crystal	method	result
tetragonal Ta2B (001) on tetragonal Ba2Nb5O9 (001)	r2SCAN+rVV10	separation work 3.27 J m⁻²; shortest interatomic distance across the interface 2.11 Å; work function difference (film minus the substrate) 1.84 eV
I-42d ZnSnP2(110) on I-42d MgSiAs2(110)	r2SCAN+rVV10	separation work 1.10 J m⁻²; shortest interatomic distance across the interface 2.27 Å; interface dipole energy 0.27 eV
tetragonal BaZrN2 (001) on hexagonal BN (0001)	r2SCAN+rVV10	separation work 0.39 J m⁻²; shortest interatomic distance across the interface 3.29 Å; interface dipole potential 0.12 eV
Si (100)/NiSi2 interface, with F segregation	r²SCAN	interfacial energy -0.17 J m⁻²